{"formula": "ordered ZnTe0.5Se0.5", "sg": "I-42d", "xc": "r²SCAN+rVV10", "% change in a per 1% change in cell volume": 0.34, "percent change in lattice parameter c per 1% change in volume": 0.32}
{"formula": "Mn2HfWO8", "sg": "Cmmm", "xc": "r²SCAN+U", "% change in a per 1% change in cell volume": 0.23, "Δb/b (%) per 1% ΔV/V": 0.67, "percent change in lattice parameter c per 1% change in volume": 0.10}
{"formula": "BeGeAsP", "sg": "Cc", "xc": "r2SCAN", "% change in a per 1% change in cell volume": 0.34, "Δb/b (%) per 1% ΔV/V": 0.34, "percent change in lattice parameter c per 1% change in volume": 0.32}
{"formula": "Bi3AsTe3S3", "sg": "R3m", "xc": "r²SCAN+rVV10", "% change in a per 1% change in cell volume": 0.14, "percent change in lattice parameter c per 1% change in volume": 0.71}
{"formula": "Ca5Ag3", "sg": "I4/mcm", "xc": "r2SCAN", "% change in a per 1% change in cell volume": 0.29, "percent change in lattice parameter c per 1% change in volume": 0.43}
{"formula": "Ag3AsSe4", "sg": "I-42m", "xc": "r²SCAN+rVV10", "% change in a per 1% change in cell volume": 0.30, "percent change in lattice parameter c per 1% change in volume": 0.40}
{"formula": "BaSr3Sb2O", "sg": "I4mm", "xc": "r²SCAN+rVV10", "% change in a per 1% change in cell volume": 0.27, "percent change in lattice parameter c per 1% change in volume": 0.46}
{"formula": "Co3(C2O4)(SeO3)2", "sg": "C2/m", "xc": "r²SCAN+U", "% change in a per 1% change in cell volume": 0.20, "Δb/b (%) per 1% ΔV/V": 0.37, "percent change in lattice parameter c per 1% change in volume": 0.58}
{"formula": "olivine-type Ca2GeS4", "xc": "r²SCAN+rVV10", "% change in a per 1% change in cell volume": 0.52, "Δb/b (%) per 1% ΔV/V": 0.28, "percent change in lattice parameter c per 1% change in volume": 0.21}
{"formula": "H-type lanthanum disilicate", "sg": "P-1", "xc": "r2SCAN", "% change in a per 1% change in cell volume": 0.28, "Δb/b (%) per 1% ΔV/V": 0.38, "percent change in lattice parameter c per 1% change in volume": 0.27}
{"formula": "eta-Ta2N3", "xc": "r2SCAN", "% change in a per 1% change in cell volume": 0.27, "Δb/b (%) per 1% ΔV/V": 0.30, "percent change in lattice parameter c per 1% change in volume": 0.43}
{"formula": "LiMg(NH3)2(BH4)3", "sg": "P63/m", "xc": "r2SCAN", "% change in a per 1% change in cell volume": 0.30, "percent change in lattice parameter c per 1% change in volume": 0.39}
{"formula": "hexagonal Pd2Ge", "xc": "r2SCAN", "% change in a per 1% change in cell volume": 0.20, "percent change in lattice parameter c per 1% change in volume": 0.59}
{"formula": "cesium nitrite", "sg": "P3121", "xc": "r2SCAN", "% change in a per 1% change in cell volume": 0.34, "percent change in lattice parameter c per 1% change in volume": 0.31}
{"formula": "Sc2MgGa2", "sg": "P4/mbm", "xc": "r2SCAN", "% change in a per 1% change in cell volume": 0.30, "percent change in lattice parameter c per 1% change in volume": 0.40}
{"formula": "ordered Zr0.75Ti0.25O2", "sg": "I-42m", "xc": "r2SCAN", "% change in a per 1% change in cell volume": 0.26, "percent change in lattice parameter c per 1% change in volume": 0.48}
{"formula": "SrPdAs", "sg": "P63/mmc", "xc": "r2SCAN", "% change in a per 1% change in cell volume": 0.21, "percent change in lattice parameter c per 1% change in volume": 0.58}
{"formula": "olivine iron phosphate", "xc": "r²SCAN+U", "% change in a per 1% change in cell volume": 0.26, "Δb/b (%) per 1% ΔV/V": 0.39, "percent change in lattice parameter c per 1% change in volume": 0.35}
{"formula": "ordered Mg0.2Hg0.8S", "sg": "P3m1", "xc": "r²SCAN+rVV10", "% change in a per 1% change in cell volume": 0.34, "percent change in lattice parameter c per 1% change in volume": 0.31}
{"formula": "ScMnSi", "sg": "P-62m", "xc": "r2SCAN", "% change in a per 1% change in cell volume": 0.37, "percent change in lattice parameter c per 1% change in volume": 0.27}
{"formula": "BiSbO3", "sg": "Pnnm", "xc": "r²SCAN+rVV10", "% change in a per 1% change in cell volume": 0.55, "Δb/b (%) per 1% ΔV/V": 0.37, "percent change in lattice parameter c per 1% change in volume": 0.09}
{"formula": "BaGeSi3O9", "sg": "P-6c2", "xc": "r2SCAN", "% change in a per 1% change in cell volume": 0.37, "percent change in lattice parameter c per 1% change in volume": 0.26}
{"formula": "NiAs-type cobalt(II) sulfide", "sg": "P63/mmc", "xc": "r2SCAN", "remark": "In frozen waves, with the same functional and other k-points, the mode nearest to the one at 643i cm⁻¹ lies at 354i, so that frequency is doubtful", "% change in a per 1% change in cell volume": 0.40, "percent change in lattice parameter c per 1% change in volume": 0.21}
{"formula": "SrYCuSe2S", "sg": "Cmcm", "xc": "r2SCAN", "% change in a per 1% change in cell volume": 0.28, "Δb/b (%) per 1% ΔV/V": 0.41, "percent change in lattice parameter c per 1% change in volume": 0.31}
{"formula": "La10Si8O3", "sg": "P6/mmm", "xc": "r2SCAN", "% change in a per 1% change in cell volume": 0.39, "percent change in lattice parameter c per 1% change in volume": 0.22}
{"formula": "Co(C10H8N2)(C2O4)", "sg": "C2", "xc": "r²SCAN+rVV10", "% change in a per 1% change in cell volume": 0.37, "Δb/b (%) per 1% ΔV/V": 0.22, "percent change in lattice parameter c per 1% change in volume": 0.69}
{"formula": "V2MoO8", "sg": "C2/m", "xc": "r2SCAN", "remark": "In frozen waves, with the same functional and other k-points, the mode nearest to the one at 323i cm⁻¹ lies at 301i, so that frequency is doubtful", "% change in a per 1% change in cell volume": 0.29, "Δb/b (%) per 1% ΔV/V": 0.25, "percent change in lattice parameter c per 1% change in volume": 0.46}
{"formula": "Ba2LaSbO6", "sg": "C2/m", "xc": "r2SCAN", "% change in a per 1% change in cell volume": 0.34, "Δb/b (%) per 1% ΔV/V": 0.36, "percent change in lattice parameter c per 1% change in volume": 0.27}
{"formula": "HfTi2N", "sg": "Cmmm", "xc": "r2SCAN", "% change in a per 1% change in cell volume": 0.32, "Δb/b (%) per 1% ΔV/V": 0.37, "percent change in lattice parameter c per 1% change in volume": 0.31}
{"formula": "TaRu3", "sg": "I4/mmm", "xc": "r2SCAN", "% change in a per 1% change in cell volume": 0.31, "percent change in lattice parameter c per 1% change in volume": 0.38}
{"formula": "TiSn7O16", "sg": "Immm", "xc": "r2SCAN", "% change in a per 1% change in cell volume": 0.40, "Δb/b (%) per 1% ΔV/V": 0.41, "percent change in lattice parameter c per 1% change in volume": 0.18}
{"formula": "6H-SrIrO3", "sg": "C2/c", "xc": "r2SCAN", "remark": "In frozen waves, with the same functional and other k-points, the mode nearest to the one at 12 cm⁻¹ lies at 46, so that frequency is doubtful", "% change in a per 1% change in cell volume": 0.46, "Δb/b (%) per 1% ΔV/V": 0.13, "percent change in lattice parameter c per 1% change in volume": 0.40}